DFT results

## PtSnS2Se2 (space group P2/m, no. 10), 2D sheet, 2L
r2SCAN+rVV10 results
EA: 4.9 eV

## zinc monosulfide (space group Cm, no. 8), neutral zinc vacancy (site 1 of 5), calculated in a cell of 30 atoms
PBEsol results
mean outward displacement of first-shell atoms from the defect site: -0.079 Å
maximum host-atom displacement Δr_max: 0.090 Å

## GaInAs2 (space group P3m1, no. 156), (11-20) surface plane, 10.4 Å thick layer
PET-OMAD-S (machine-learned potential) results
surface energy: 0.5 J m-2

## Ga2Al2MgCdO8 (space group Imm2, no. 44)
SevenNet-0 (machine-learned potential) results
shear modulus (VRH average): 61.31 GPa
Young's modulus (Voigt–Reuss–Hill average): 163.8 GPa
highest Gamma-point phonon wavenumber of the calculated cell: 761.9 1/cm
energy of mixing ΔE_mix (reference states: CdMgGa4O8 and CdMgAl4O8, both in space group F-43m): 1.593 meV/atom
Poisson's ratio (Voigt–Reuss–Hill average): 0.336
longitudinal sound velocity v_l (polycrystalline): 7.032 km/s

## GaAlP2 (space group R3m), (11-20) surface, 3.9 Å film
PET-OMat-S (machine-learned potential) results
surface energy: 0.7 J m-2

## CoNiGeSi (space group P21/m), (010) surface, 6.5 Å film
PBE results
remark: doubtful: it includes the strain energy of another functional's geometry
surface energy: 2.0 J m-2

## Pb2SSe (space group Pmn2_1, no. 31), (100) surface plane, 8.6 Å thick layer
HSEsol results
valence band maximum below the vacuum level: 4.9 eV

## ZnSiN2 (space group R-3m), (11-20) surface, 5.7 Å film
revPBE+D3(BJ) results
remark: doubtful: it includes the strain energy of another functional's geometry
surface energy: 2.7 J m-2

## NiAs-type SnIr (space group P6_3/mmc, no. 194)
PBE results
electronic density of states near the Fermi level (within about 0.2 eV): 0.385 states/eV per atom
mean Fermi velocity ⟨v_F⟩: 7.896 10⁵ m/s

## tungsten mononitride (space group P6_3mc, no. 186), (10-10) surface plane, 10.1 Å thick layer
PBE results
WF: 4.8 eV
lab value: WN (phase not stated): work function 5 eV (capacitor top electrode material)

## As2S3, sheet
PBEsol results
CBM effective mass: 0.90 mₑ

## Li3Al2GaO6 (space group C2/m), (010) surface, 12.8 Å film
PBEsol results
valence band maximum below the vacuum level: 6.0 eV